First-principles data

| compound | system | method | remark | result |
|---|---|---|---|---|
| In-Ga-Zn oxide (amorphous, 2:1:2 metal atomic ratio) | O atom (bonded to 1 In, 1 Ga and 1 Zn; 3.17 Å from the defect) at interstitial H (charge +1; as a hydroxyl; nearest metals Zn at 2.4 Å, Zn at 2.5 Å, Zn at 2.5 Å, In at 2.6 Å and In at 3.0 Å) | r²SCAN | such values missed their lab check; a learned potential made the glass; includes a lasting rearrangement of the glass | ¹⁷O QCC (C_Q) -4.57 MHz; EFG tensor asymmetry 0.64 |
| non-crystalline In-Zn oxide of metal composition In:Zn = 5:1 | O atom (bonded to 2 In and 2 Zn; 2.86 Å from the defect) at an O vacancy holding one H (charge -1; as H on metal; the missing O was bonded to 4 In; nearest metals In at 1.7 Å, In at 2.4 Å, In at 2.4 Å, In at 2.8 Å and Zn at 3.4 Å) | LAK on r2SCAN geometries | such values missed their lab check; a learned potential made the glass; metals trap two of the electrons, and in HSE06 such forms are almost never as stable as charge +1 | ¹⁷O QCC (C_Q) -1.78 MHz |